amorphous hydrogenated silicon carbonitride (a-SiCN:H) containing 39 at.% hydrogen (Si36N22C28H54 model), reaction Si-CH3 + HBr → Si-Br + CH4 of one molecule with one Si-CH3 bond, at one 1.87 Å bond picked for a low transition state, with the attacked Si bonded to 1 N and 3 C, and the leaving C to 3 H and 1 Si at angles of 111°, 111° and 112° to the bond
functional: transition-state theory on r2SCAN+rVV10
remark: not checked against measurements; the glass is a bond-switching model; the highest of 2 saddles; a higher saddle may lie on the way; no tunnelling or back reaction
log10 of the prefactor in s⁻¹ (including the zero-point term, 900 °C): 12.3

p-OSG (SiCOH) with 2 CH3 per 3 Si (cell composition Si27C18O45H54), reaction Si-CH3 + H2 → Si-H + CH4 of one molecule with one Si-CH3 bond, at one 1.84 Å bond picked for a low transition state, with the attacked Si bonded to 3 O and 1 C, and the leaving C to 3 H and 1 Si at angles of 109°, 111° and 112° to the bond
functional: transition-state theory on r2SCAN+rVV10
remark: not checked against measurements; the glass is a bond-switching model; other bonds change too; no tunnelling or back reaction
log10 of the prefactor in s⁻¹ (including the zero-point term, 25 °C): 9.0
log10 of the rate constant in s⁻¹ (once the molecule is beside the bond, 400 °C): -13.1
log10 of the rate per bond in s⁻¹ (in equilibrium with the gas at 1 bar, 400 °C): -15.8
log10 of the prefactor in s⁻¹ (including the zero-point term, 400 °C): 9.1
log10 of the rate constant in s⁻¹ (once the molecule is beside the bond, 900 °C): -3.8
log10 of the rate per bond in s⁻¹ (in equilibrium with the gas at 1 bar, 900 °C): -6.3